First-principles data

DFT-PBEsol gives Y₂SSeH₂(112̄0) surface in P3̄m1 (9.4 Å thick film) an electron affinity of 2.97 eV.
hybrid DFT (HSE06) predicts that Sr₄Ag(001) surface in I4/m (8.1 Å thick film) (remark: doubtful) has a density of states within about 0.2 eV of the Fermi level of 0.794 states/eV per atom.